Formula & Space group & Case & Theory & Result \\
\hline
sodium scandium indium chloride NaScIn2Cl6 & R3 & - & r2SCAN meta-GGA & unit-cell parameter a 7.339 Å; lattice constant c 17.62 Å \\
monoclinic C$_{8}$NbTa$_{3}$Ti$_{4}$ & C2/m & P incorporated on the C sublattice (site 2 of 4), P doping level: 12.5% & r2SCAN meta-GGA & unit-cell parameter a 20.85 Å; unit-cell edge length b 3.157 Å; lattice constant c 5.502 Å; average distance from the dopant site to its 6 nearest neighbors 2.408 Å; relative change in volume per atom 5.758 % \\
orthorhombic CoIn$_{8}$Y$_{2}$ & Cmmm & Lu incorporated on the Y sublattice, 1/6 substitution & r2SCAN meta-GGA & unit-cell parameter a 6.436 Å; unit-cell edge length b 6.468 Å; lattice constant c 12.06 Å; average distance from the dopant site to its 12 nearest neighbors 3.216 Å; relative change in volume per atom -0.429 % \\
hexagonal Al$_{5}$Co$_{2}$ & P6$_{3}$/mmc & Ti incorporated on the Al sublattice (next to 6 Al and 6 Co), 1/20 substitution & r2SCAN meta-GGA & unit-cell parameter a 7.646 Å; lattice constant c 7.538 Å; average distance from the dopant site to its 12 nearest neighbors 2.578 Å; relative change in volume per atom 1.109 % \\